| Formula | Space group | Case | Theory | Remark | Result |
|---|---|---|---|---|---|
| monoclinic HfO₂ | - | Tc-on-Hf substitution, N↑ − N↓ equivalent to 3 μB at q = 0 and 2 μB at q = -1 | DFT-HSE06 | - | total mass-weighted distortion ΔQ (0/-1) 1.44 amu^½ Å; max. atomic displacement, 0/-1 0.13 Å |
| 4H-silicon carbide | - | silicon divacancy (VSi–VSi), hk configuration on Si sites, total magnetic moment 6 μ_B for q = -2 and 5 μ_B for q = -3, metastable configuration for q = -2 and -3 | HISS | the same atoms are lower as another defect; the pair isn't bound at some charges | total mass-weighted distortion ΔQ (-2/-3) 0.80 amu^½ Å; max. atomic displacement, -2/-3 0.06 Å |
| β-silicon nitride | - | antimony atom occupying a silicon lattice site (SbSi), net spin moment: 1 μB for charge 0, 0 μB for charge -1, metastable defect configuration for charge -1 | DFT-HSE06 | one charge is never the lowest (negative U) | total mass-weighted distortion ΔQ (0/-1) 2.62 amu^½ Å; max. atomic displacement, 0/-1 0.31 Å |
| wurtzite GaN | P63mc | Ag on Ga's site, net spin 3 μB at charge +1 and 2 μB at charge 0 | DFT-r2SCAN | - | total mass-weighted distortion ΔQ (+1/0) 1.40 amu^½ Å; max. atomic displacement, +1/0 0.08 Å |